Computed values

* RuLaGe in P4/nmm, no. 129: PBEsol with the coupling to phonons γ 9.10 mJ/(mol K²)
* Ga4La in I4/mmm, no. 139: PBEsol with the coupling to phonons γ 5.68 mJ/(mol K²)
* BeZr2B3 in Pmm2, no. 25: PBEsol with the coupling to phonons γ 5.02 mJ/(mol K²)
* Au2HgTl2Bi in R3m: PBEsol with the coupling to phonons γ 9.34 mJ/(mol K²)
* Rh2LaCaP2 in Imm2, no. 44: PBEsol with the coupling to phonons γ 16.02 mJ/(mol K²)
* Ti2Hf3ScC in R3m, no. 160: PBEsol with the coupling to phonons γ 17.44 mJ/(mol K²)
* CuS2 in R-3m, no. 166: PBEsol with the coupling to phonons γ 4.36 mJ/(mol K²)
* ZnLi3 in Fm-3m, no. 225: PBEsol with the coupling to phonons γ 7.53 mJ/(mol K²)
* Rh3TaH in Pm-3m, no. 221: PBEsol with the coupling to phonons γ 9.03 mJ/(mol K²)
* Zr3Sb in Pm-3n, no. 223: PBEsol with the coupling to phonons γ 27.52 mJ/(mol K²)
* Ir2RbSb2 in I4/mmm, no. 139: PBEsol with the coupling to phonons γ 5.76 mJ/(mol K²)
* RhCuBe2 in Fm-3m: PBEsol with the coupling to phonons γ 4.16 mJ/(mol K²)
* PtCaP in I4_1md, no. 109: PBEsol with the coupling to phonons γ 3.19 mJ/(mol K²)
* CuLi2Si in F-43m, no. 216: PBEsol with the coupling to phonons γ 3.09 mJ/(mol K²)
* Pb2Rh3Se2 in R-3m, no. 166: PBEsol with the coupling to phonons γ 10.93 mJ/(mol K²)
* ThLa4 in I4/mmm, no. 139: PBEsol with the coupling to phonons γ 50.95 mJ/(mol K²)
* AgLaSi in P-6m2, no. 187: PBEsol with the coupling to phonons γ 6.56 mJ/(mol K²)
* Tc3TaC in Pm-3m, no. 221: PBEsol with the coupling to phonons γ 12.92 mJ/(mol K²)
* RuLaBN in P4/nmm, no. 129: PBEsol with the coupling to phonons γ 7.61 mJ/(mol K²)
* Pd2BaAs4 in I4/mmm, no. 139: PBEsol with the coupling to phonons γ 8.24 mJ/(mol K²)
* BiAuTi6 in Pm-3, no. 200: PBEsol with the coupling to phonons γ 19.54 mJ/(mol K²)
* AlBe2Pd2Sc in Cmmm, no. 65: PBEsol with the coupling to phonons γ 14.41 mJ/(mol K²)
* Th2CN in R-3m, no. 166: PBEsol with the coupling to phonons γ 4.77 mJ/(mol K²)
* B2 TlMg: PBEsol with the coupling to phonons γ 3.10 mJ/(mol K²)